DFT results

ordered In$_{0.5}$Al$_{0.5}$N(110) surface in I-42d, d$_{slab}$ = 8.3 Å by GGA-PBE -> computed E$_g$ (direct) 1.024 eV [experiment: In0.5Al0.5N (alloy, wurtzite, P63mc): optical gap = 2.56 eV (film, sputtered on sapphire, degenerate n-type 10^20-10^21 cm-3, Burstein-Moss shifted)]